Simulation summary

DFT (r2SCAN) gives an O atom (bonded to 1 In, 1 Ga and 1 Zn at 1.86 to 2.13 Å) in a-InGaZnO (In:Ga:Zn = 5:1:3) (sample 4, generated by quenching, no defect introduced) (remark: such values missed their lab check; a learned potential made the glass) an electric quadrupole coupling constant C_Q of the O-17 nucleus of 4.72 MHz and an electric-field-gradient (EFG) asymmetry η of 0.49.
optB88-vdW//rev-vdW-DF2 gives CH2CCHCC on the Sc/Si-terminated ScSi(010) surface (c < a < b setting) (remark: the same calculation in rev-vdW-DF2 missed its lab check) an energy of formation from CH4(g) and H2(g) of 6.43 eV.
r2SCAN+rVV10 gives a superlattice of alternating (111) layers of rock-salt MgO and BeO (alternating 3 and 1 cation planes, zero stress) (remark: not checked against measurements; the rock-salt cell is probably only metastable) a total energy referenced to 0.75 NaCl-type MgO plus 0.25 wurtzite-type BeO of 264.8 meV per formula unit.
ωB97M-V//r2SCAN+rVV10 gives Mo(CO)6 adsorbed on a full inhibitor layer of butanoic acid (bound by nPrCOOH + OH* → C4H7O2* + H2O; 3.4 per nm²), less one molecule per cell, on a-SiO2 with an OH site density of 4.1 sites/nm² (1.45 nm² periodic slab model) (remark: not checked against measurements; one patch of a glass that a learned potential made; the slab has a lower form) an adsorption energy for molecular (undissociated) adsorption, negative if favourable of -0.73 eV.
r2SCAN on HSE06 geometries gives a vacancy on the O sublattice adjacent to an Al-for-Ti substitution (V_O–Al_Ti) in rutile TiO2 (charge 0, spin 1/2, about C1 symmetry, nucleus: O with 3 Ti at 1.87 to 2.01 Å, 2.01 Å from the atom with the most spin) (remark: in a test radical the isotropic part was over 25% off the all-electron value) a ¹⁷O isotropic hyperfine coupling constant of 4.60 MHz and an electron–nuclear dipolar coupling constant T for ¹⁷O (A∥ = A_iso + 2T) of -2.95 MHz.
ωB97M-V//ωB97X-D3(BJ) gives gaseous P(NH2)3 (name: triaminophosphine) a positive-ion energy change on relaxing from the neutral's geometry of -0.90 eV.
DFT (r2SCAN) predicts that B-doped Σ3 (111)[1-10] symmetric tilt grain boundary in bcc Mo (Γ = 1/0.69 atoms/nm²) (remark: not checked against measurements) has an E_seg^FS of an interstitial solute from bulk Mo, solute kept at its as-cleaved position (negative = bound) of -1.87 eV.
r2SCAN molecular dynamics gives one impact of a neutral 25 eV Ar atom on F-modified Si(100) (13.5 F nm⁻² added to the bare p(2×2) buckled-dimer reconstruction) (incident along the normal, aimed at a point 0.1 Å from the middle of the widest gap between the top atoms, on a line that passes 1.44 Å from F 0.5 Å below the top and 0.89 Å from Si 3.5 Å below the top, slab at 0 K, depths below the host's highest atom, negative above it) (remark: one trajectory, not a mean) an instantaneous depth of the bombarding particle 38.7 fs into the trajectory of 0.85 Å, an instantaneous depth of the bombarding particle 46.1 fs into the trajectory of 1.45 Å, an instantaneous depth of the bombarding particle 55.5 fs into the trajectory of 2.03 Å, an instantaneous depth of the bombarding particle 181.6 fs into the trajectory of 2.73 Å, an instantaneous depth of the bombarding particle 358.5 fs into the trajectory of 1.51 Å and an instantaneous depth of the bombarding particle 469.5 fs into the trajectory of -0.06 Å.
r2SCAN ΔSCF on r2SCAN+rVV10 geometries gives a C atom (bonded to 3 H and Hf, and to Ru of the surface) of intact adsorbed HfCp2Me2 on 0.25 ML O(hcp)/Ru(0001)-(2×2) (adsorbed at a surface density of 0.99 × 10¹⁴ per cm²) (remark: its lab check passed, but had no case like this; at best metastable, as a reacted form is lower) a C 1s BE (vs. E_F, one-point calibration to experiment) of 283.95 eV.
r2SCAN+rVV10//rev-vdW-DF2 predicts that cleavage of chlorine from surface-bound SiCl2OH, with SiClOH and Cl both staying adsorbed, on tetragonal WSi2(112) terminated by silicon (remark: the same calculation in rev-vdW-DF2 missed its lab check; the saddle is mainly another motion than the bond's breaking) has an energy barrier for the surface reaction from the adsorbed initial state of 0.33 eV.
B2GP-PLYP-D3(BJ)//ωB97X-D3(BJ) predicts that the gas-phase dissociation GaMe(hfac) → Ga(hfac) + CH3 (hfac: hexafluoroacetylacetonato) (remark: not checked against measurements) has a bond dissociation energy at 0 K of 1.32 eV.
DFT (r2SCAN) predicts that the N2 interstitial in melt-quenched amorphous InGaZnO4 (quench rate: 3 K/ps) (E_F at the CBM, relative to N2 gas) (remark: a learned potential made the glass; not checked against measurements; without dispersion) has a standard deviation among sites neighboring voids of the formation energy of the defect with charge 0 of 0.21 eV.
hybrid DFT (HSE06) predicts that substitutional Al (Al_Ge) in diamond-cubic Ge (space group Fd-3m) (defect charge of -1) has an Al–Ge distance to the 4 nearest Ge neighbors of 2.45 Å and a longitudinal force constant Φ_L(Al–Ge) for the 4 Ge atoms nearest to Al of 7.3 eV/Å².
ωB97M-V/C-PCM//B3LYP-D4 predicts that the Si–C bond-breaking reaction between H2O and the organosilicate low-k model compound SiF3-CH3 in the aqueous phase (no further explicit waters, etchant at 1 mol/L, direct path with no adduct) (remark: this method missed its lab check; the change with temperature is unreliable) has a log10 k (Eyring, per bond, k in s⁻¹, 80 °C, pure water) of -16.8 and a log10 k (Eyring, per bond, k in s⁻¹, 160 °C, pure water) of -12.2.
RPBE//rev-vdW-DF2 predicts that the reaction Al(C2H5)(dmap)* → Al(C2H5)* + dmap* on Al/Ni-terminated NiAl(110) (dmap: 1-dimethylamino-2-propoxide) (remark: DFT didn't follow the whole path) has an energy barrier for the surface reaction from the adsorbed initial state of 1.28 eV.
ωB97M-V//ωB97X-D3(BJ) gives dissociative electron ionisation of an isolated BiF5 molecule giving neutral BiF4, F⁺ and 2 outgoing electrons (remark: not checked against measurements) an E_th (thermochemical, 0 K) of 19.94 eV.
HSE06 on r2SCAN geometries gives cubic In2O3 (Ia-3) doped with 1.9×10²¹ cm⁻³ Ga (6.25% of the In sites) (periodic neutral impurity centers of point group -3, first coordination shell of 6 O, pristine r2SCAN lattice vectors, non-SOC calculation) (remark: not checked against measurements; another form is close in energy, and other methods may prefer it) a host-core-aligned shift of the valence band maximum (VBM) with doping of 0.034 eV, an unfolded spectral weight of the valence band maximum of 96 %, a Ga contribution to the valence band maximum of 0.5 %, a conduction-band shift ΔE_c relative to the undoped crystal, aligned at the host cores of -0.015 eV, an unfolded spectral weight of the conduction band minimum of 100 % and a Ga character at the bottom of the conduction band of 3.5 %.
r2SCAN+rVV10 predicts that ZnEt2 adsorbed on bare bixbyite In2O3(111) (coverage 0.56 × 10¹⁴ cm⁻², molecular state) (remark: not checked against measurements; at best metastable, as a reacted form is lower in r2SCAN+rVV10) has an adsorption energy, negative when adsorption is favourable of -1.46 eV.
DFT (r2SCAN) gives an O atom (bonded to 1 In, 1 Ga and 2 Zn; 3.39 Å from the defect) at an O vacancy holding one H (charge +1; as H on metal; the missing O was bonded to 2 In and 2 Zn; nearest metals Zn at 1.8 Å, Zn at 1.9 Å, In at 2.2 Å, In at 2.6 Å and Ga at 3.4 Å) in a-InGaZnO (In:Ga:Zn = 2:1:2) (remark: not checked against measurements; a learned potential made the glass; without the cell's charged background, about 0.2 eV higher per unit of positive charge; with the core hole its sign may differ) an initial-state O 1s binding energy relative to the average for oxygen in the defect-free film of 0.19 eV and a ΔE_B(O 1s, initial state) with respect to the same site in the defect-free cell of 0.06 eV.
r2SCAN+rVV10 predicts that Ir adatom on free-standing 1H-MoS2 monolayer with a MoS_6 vacancy, one Mo removed with all six nearest S (remark: this method missed its lab check; the empty opening is metastable) has a depth of the deepest binding site below the free-atom energy (positive if bound) of 8.32 eV, an energy change on moving one Ir atom from the bulk to its most stable site of -0.74 eV and an energy of the most strongly bound site measured from the adatom state on the pristine sheet of -5.12 eV.
DFT (PBEsol) predicts that the Σ9 (114)[1-10] symmetric tilt grain boundary in rock-salt HfN (remark: not checked against measurements) has an excess energy of the grain boundary per unit area of 2.380 J/m².
DFT (PBEsol) predicts that the band of the antisymmetric N-H stretch of hydrogen-bonded NH2 bonded to Si (one mode per cell) on amorphous Si3N4 with surface NH2 (4.3 nm⁻²) and NH (4.3 nm⁻²) (slab model with a cell area of 1.2 nm²) (remark: such values missed their lab check in r2SCAN+rVV10; one small patch, and a learned potential made the glass) has a harm. freq. of 3539 cm-1.
PBEsol ΔSCF on HSE06 geometries gives a Si atom (bonded to 3 O at 1.61 to 1.64 Å and 1 N at 1.74 Å; 4.3 Å into the amorphous SiO2 from the interface) in a stack of nitrided SiO2 on Si(110) (remark: atoms' shifts narrowly missed their lab check; one small model of the interface; the frozen core made Si's shifts 12% too large in test molecules; includes this model's interface dipole) a Si 2p chemical shift from the average binding energy in the bulk-like region of the elemental Si of 3.36 eV, an initial-state (IS) term of the Si 2p core-level shift (CLS) with the mean line inside the Si taken as zero of 1.34 eV and a total minus initial-state Si 2p core-level shift (both relative to the mean line inside the Si) of 2.02 eV.
DFT-LDA predicts that wz-AlN:B (16.7 at.% of cations) with B in unbroken [0001] columns (relaxed lattice, Al40B8N48 simulation cell, single ferroelectric domain) (remark: not checked against measurements) has a C11 of 435 GPa, a C12 of 157 GPa, a C13 of 127 GPa, a C33 of 380 GPa and a C44 of 134 GPa.
LAK predicts that Na3Hg2 intermetallic (space group P4_2/mnm) (after r2SCAN structural relaxation) has a ballistic-limit conductance per cross-sectional area, current crossing the (001) plane of 0.349 ×10¹⁵ S/m², a ballistic-limit conductance per cross-sectional area, current crossing the (100) plane of 0.239 ×10¹⁵ S/m², a ballistic-limit conductance per cross-sectional area, current crossing the (110) plane of 0.240 ×10¹⁵ S/m², a ballistic-limit conductance per cross-sectional area, current crossing the (101) plane of 0.328 ×10¹⁵ S/m² and a ballistic-limit conductance per cross-sectional area, current crossing the (111) plane of 0.308 ×10¹⁵ S/m².
r2SCAN+rVV10 gives the etch step *Hf + *OH + HBr(g) → *Hf-Br + H2O(g) (HBr turning OH into H2O; once the site has reacted with 1 HBr) on bare monoclinic HfO2(001) (1.06 nm² cell) (remark: not checked against measurements; a higher saddle may lie on the way; a lower path may exist; the reference surface relaxed to a lower form; the saddle covers only a later part of the step; the saddle covers only part of the step; the surface is metastable, as it has a lower form) a backward barrier from the adsorbed product state of 0.37 eV.
a mean-field microkinetic model on RPBE//rev-vdW-DF2 (worse than guessing on published processes) predicts that thermal ALD of CoAl on Al/Co-terminated CoAl(110) from Co(EtCp)2, then AlCl3, then H2 (doses: 10 Pa for 2 s then 100 Pa for 10 s then 100 Pa for 10 s, with 5 s purges) (remark: this model missed its lab check; the model has no sink for the precursor's carbon, so any that stays limits growth; no growth of CoAl; that may be false, as this functional puts deposition too far uphill) has a net Al gain per ALD cycle at a substrate temperature of 100 °C of 0.00 atoms/nm², a net Co gain per ALD cycle at a substrate temperature of 100 °C of 0.00 atoms/nm², a net Al gain per ALD cycle at a substrate temperature of 200 °C of 0.00 atoms/nm², a net Co gain per ALD cycle at a substrate temperature of 200 °C of 0.00 atoms/nm², a net Al gain per ALD cycle at a substrate temperature of 300 °C of 0.00 atoms/nm² and a net Co gain per ALD cycle at a substrate temperature of 300 °C of 0.00 atoms/nm².
ωB97X-D3(BJ) gives gaseous Et2O⁺ (doublet, cation of: diethyl ether) an energy of zero-point vibrations of 3.633 eV.
ωB97X-D3(BJ) predicts that gaseous TaCl4(NC4H8)⁻ (doublet, anion of: tetrachloro(pyrrolidino)tantalum) has a Hirshfeld charge of the tantalum atom of 0.46 e, a min. signed Hirshfeld charge on one Cl atom of -0.33 e, a maximum Hirshfeld partial charge among the Cl atoms of -0.28 e, a Hirshfeld charge on the pyrrolidino ligand of -0.23 e, a net Hirshfeld spin population at the Ta site of 0.79 and a minimum Hirshfeld atomic spin population ρ_s(Cl) of 0.01.
r2SCAN+rVV10 predicts that a slab model of the monoclinic ZrO2 (100) surface (P21/c, free-standing, 6 cation layers) (3 H2O adsorbed on each surface per 28 Å² cell) (remark: not checked against measurements) has a total energy referenced to the bulk monoclinic (P21/c) crystal and isolated H2O molecules at T = 0 K of -134.1 meV per cation.
PBE0-D3(BJ)//ωB97X-D3(BJ) gives gaseous CrCl (name: chromium monochloride) (remark: not checked against measurements; a ground state's spin is unsure) an adiabatic electron affinity of 1.13 eV and an anion VDE of 1.33 eV.
DFT (r2SCAN) predicts that a lattice N atom given an initial recoil energy in aluminum nitride (AlN) (space group P6_3mc) (WZ, PKA coordinated by 4 Al, 192 atoms, 0 K, recoil ≈3° off a bond axis and away from that neighbor, 68° to a PKA→bonded neighbor vector, 106° to c, impact parameter b = 1.4 Å for N 4.1 Å downrange, single run, E_PKA = 22.6 eV) (remark: not checked against measurements) has a stored energy E_stored of the displacement damage after structural relaxation of 9.75 eV.